DFT results

Compound, Space group, Theory, Result
Ca2Pd3O8, C2/m, r2SCAN, Pd 4d orbital occupancy per atom 7.8; Pd 4d-band center vs. VBM (occupied states) -3.80 eV; O 2p orbital occupancy per atom 4.9; O 2p-band center vs. VBM (occupied states) -2.94 eV
YGaTe2, R-3m, r2SCAN+rVV10, "Y 4d orbital occupancy per atom 1.9; Ga 4s orbital occupancy per atom 1.9; gallium 4s band centre (filled states only, Fermi level at zero) -4.92 eV; Ga 4p orbital occupancy per atom 1.2; Te 5s orbital occupancy per atom 1.7; tellurium 5s band centre (filled states only, Fermi level at zero) -11.96 eV"
wittichenite (BiCu3S3), -, r2SCAN, Bi 6s orbital occupancy per atom 1.9; Bi 6s-band center vs. VBM (occupied states) -11.08 eV; Bi 6p orbital occupancy per atom 2.3; Cu 3d orbital occupancy per atom 9.7; Cu 3d-band center vs. VBM (occupied states) -2.17 eV; S 3p orbital occupancy per atom 4.8
C5H11O6P, P-1, r2SCAN+rVV10, O 2p orbital occupancy per atom 4.7; O 2p-band center vs. VBM (occupied states) -3.77 eV